| formula | symmetry | system | method | remark | surface energy [J/m^2] |
|---|---|---|---|---|---|
| Sc2CdO | R-3m | (10-11) surface | DFT (r2SCAN) | - | 1.18 |
| Si3Tc5 (1 1 1) surface | I4/mcm, tetragonal | - | DFT-PBEsol | - | 2.56 |
| Ag16B8In7S32Y (1 0 1) surface | I-4, tetragonal | - | DFT (r2SCAN) | - | 0.30 |
| CoCrHf (0 0 1) surface | Amm2, orthorhombic | - | DFT (r2SCAN) | - | 2.19 |
| AlB2BiO6 (1 1 -1) surface | C2, monoclinic | - | r2SCAN+rVV10 | - | 1.03 |
| GdVO3 | Pnma | (121) surface | DFT (r2SCAN) | - | 1.42 |
| inverse spinel dizinc stannate (2 1 1) surface | Imma, orthorhombic | - | DFT (r2SCAN) | - | 1.25 |
| HfMoN2 (1 1 0) surface | Pnma, orthorhombic | - | DFT (r2SCAN) | - | 2.14 |
| BaTi5O11 (barium pentatitanate) | P21/c, monoclinic | (0 1 1)-oriented surface | r2SCAN+rVV10 | - | 1.06 |
| Pd6ScSi4 (10-11) surface | P-6m2, hexagonal | - | DFT (r2SCAN) | - | 1.41 |
| CaLa2NSn (0 0 1) surface | P4/mmm, tetragonal | - | r2SCAN+rVV10 | - | 0.99 |
| B4Co19Si8 (0 1 0) surface | C2, monoclinic | - | DFT (r2SCAN) | - | 2.55 |
| Ti4Sb3 | I-43d | (310) surface | DFT (r2SCAN) | - | 1.13 |
| BiSe2 | R-3m | (02-21) surface | r2SCAN+D4 | perhaps lowered by a distortion | 0.17 |
| Ba2CuO2Br | R-3m | (10-14) surface | r2SCAN+rVV10 | - | 0.50 |
| Ca3Pd2Ga9 | Immm | (130) surface | r2SCAN+rVV10 | - | 1.24 |